Simulation summary

transition-state theory on rev-vdW-DF2//r2SCAN+rVV10 run on bare W(110), phenylphosphonic acid adsorbed, 1.13 nm² cell, gas at 10 Pa (remark: this method missed its lab check on desorption) finished: lg θ_eq for molecular adsorption at 250 °C, with no reactions considered = 0.0
transition-state theory on rev-vdW-DF2//r2SCAN+rVV10 run on clean (0001) facet of Ru, dicarbonyl(cyclopentadienyl)cobalt adsorbed on a full inhibitor layer of (dimethylamino)trimethylsilane (bound by SiMe3(NMe2) → SiC5H14N* + ½ H2; 1.9 per nm²), 10 Pa gas pressure, 1.57 nm² cell (remark: not checked against measurements; it binds more strongly between the inhibitors; with estimated vibrations) finished: lg θ_eq for molecular adsorption at 250 °C, with no reactions considered = -10.8
transition-state theory on rev-vdW-DF2//r2SCAN+rVV10 run on clean TiN (100) facet, tetrakis(dimethylamido)hafnium adsorbed on a full inhibitor layer of acetylacetone (enol) (bound by Hacac → C5H7O2* + ½ H2; 3.4 per nm²), 10 Pa gas pressure, 1.78 nm² cell (remark: not checked against measurements; its electronic state is in doubt; with estimated vibrations) finished: lg θ_eq for molecular adsorption at 250 °C, with no reactions considered = -10.4
transition-state theory on r2SCAN+rVV10 run on pristine C54-TiSi2(001), tricarbonyl(trimethylenemethane)ruthenium adsorbed on a full inhibitor layer of butanal (bound by butanal → C4H7O* + H*; 3.8 per nm²), less one molecule per cell,, 10 Pa gas pressure, 1.57 nm² cell (remark: not checked against measurements; the inhibitors move aside, over an unknown barrier; the slab has a lower form; with estimated vibrations) finished: lg θ_eq for molecular adsorption at 250 °C, with no reactions considered = -6.9
transition-state theory on HSE06-D3(BJ)//r2SCAN+rVV10 run on amorphous SiO2 with 4.1 OH per nm², (cyclopentadienyl)tris(dimethylamido)hafnium adsorbed on a full inhibitor layer of benzotriazole (bound by benzotriazole + OH* → C6H4N3* + H2O; 2.1 per nm²), 1.45 nm² cell, gas at 10 Pa (remark: not checked against measurements; one patch of a glass that a learned potential made; the slab has a lower form; with estimated vibrations) finished: lg θ_eq for molecular adsorption at 250 °C, with no reactions considered = -5.7
transition-state theory on optB88-vdW//r2SCAN+rVV10 run on amorphous Al2O3 surface bearing 7.2 OH groups per nm², tetrakis(dimethylamido)zirconium adsorbed, 10 Pa gas pressure, 1.11 nm² cell (remark: not checked against measurements; crowded by its periodic images; includes a surface proton's move; one patch of a glass that a learned potential made; the slab has a lower form) finished: lg θ_eq for molecular adsorption at 250 °C, with no reactions considered = -0.2
transition-state theory on optB88-vdW//r2SCAN+rVV10 run on hydroxylated monoclinic ZrO2(-111), with 4.5 bridging OH per nm², MoO2Cl2 adsorbed on a full inhibitor layer of ethanol (bound by EtOH + OH* → C2H5O* + H2O; 4.5 per nm²), 1.33 nm² cell, gas at 10 Pa (remark: not checked against measurements; with estimated vibrations) finished: lg θ_eq for molecular adsorption at 400 °C, with no reactions considered = -2.5
transition-state theory on rev-vdW-DF2//r2SCAN+rVV10 run on β-Si3N4(0001) with 6.0 OH/nm² and 6.0 NH/nm², HfCl4 adsorbed on a full inhibitor layer of bis(dimethylamino)dimethylsilane (bound by SiMe2(NMe2)2 + H* → SiC4H12N* + C2H7N; 2.0 per nm²), 10 Pa gas pressure, 1.50 nm² cell (remark: not checked against measurements; the slab has a lower form; with estimated vibrations) finished: lg θ_eq for molecular adsorption at 250 °C, with no reactions considered = -7.6
transition-state theory on optB88-vdW//r2SCAN+rVV10 run on amorphous MoO3 with 4.1 OH per nm² (a model of molybdenum's native oxide), Hf(NO3)4 adsorbed, 1.46 nm² cell, gas at 10 Pa (remark: not checked against measurements; one patch of a glass that a learned potential made) finished: lg θ_eq for molecular adsorption at 250 °C, with no reactions considered = -3.5
transition-state theory on r2SCAN+rVV10 run on bare Mo(110), tricarbonyl(cycloheptatriene)molybdenum adsorbed on a full inhibitor layer of aniline (bound by aniline → C6H6N* + ½ H2; 2.6 per nm²), 1.54 nm² cell, gas at 10 Pa (remark: not checked against measurements; with estimated vibrations) finished: lg θ_eq for molecular adsorption at 250 °C, with no reactions considered = -7.7
transition-state theory on HSE06-D3(BJ)//r2SCAN+rVV10 run on amorphous HfO2 surface bearing 6.7 OH groups per nm², MoO2Cl2 adsorbed on a full inhibitor layer of 3-hexyne (bound by hexyne + H* → C6H11*; 2.5 per nm²), 10 Pa gas pressure, 1.19 nm² cell (remark: not checked against measurements; one patch of a glass that a learned potential made; with estimated vibrations) finished: lg θ_eq for molecular adsorption at 400 °C, with no reactions considered = -9.6
transition-state theory on rev-vdW-DF2//r2SCAN+rVV10 run on bare Cu(111), (cyclopentadienyl)tris(dimethylamido)hafnium adsorbed on a full inhibitor layer of ethanol (bound by EtOH → C2H5O* + ½ H2; 4.7 per nm²), less one molecule per cell,, 1.48 nm² cell, gas at 10 Pa (remark: not checked against measurements; the inhibitors move aside, over an unknown barrier; with estimated vibrations) finished: lg θ_eq for molecular adsorption at 250 °C, with no reactions considered = -9.4